| crystal | space group | system | functional | remark | γ (relative to bulk and molecular H2) [J/m2] |
|---|---|---|---|---|---|
| wurtzite Si0.5Ge0.5(11-20) surface | - | 11.9 Å film, hydrogen-capped | PET-OMAD-S (machine-learned potential) | - | 0.230 |
| cubic Ge (germanium) | Ia-3 | (110)-oriented surface, 4.9 Å film, hydrogen-capped | PBE | doubtful: it includes the strain energy of another functional's geometry | 0.180 |